We ran DFT-PBEsol on tantalum diffusion in bulk face-centered cubic iridium (remark: the same calculation in r2SCAN missed its lab check) and found that its excess energy of Ta on a substitutional site over the most favorable Ta configuration there is 0.00 eV and its relative energy of the substitutional Ta–vacancy pair on Ir sites, referenced to the most stable Ta state there is 1.79 eV.